Computed values

1. CoNiSi₂ in No. 31, +3% equibiaxial strain in (100): r²SCAN electronic DOS in a window of about ±0.2 eV centered on the Fermi energy 0.361 states/eV per atom
2. Cu₄Zn in No. 187: GGA-PBE electronic DOS in a window of about ±0.2 eV centered on the Fermi energy 0.303 states/eV per atom